Computed values

a single Co adatom on two layers of pseudomorphic Ni on Cu(111) | PBEsol (remark: the same calculation in r2SCAN+rVV10 missed its lab check on metal adatoms; the added element's arrangement is assumed) | adsorption energy from the free atom (negative if bound) -4.471 eV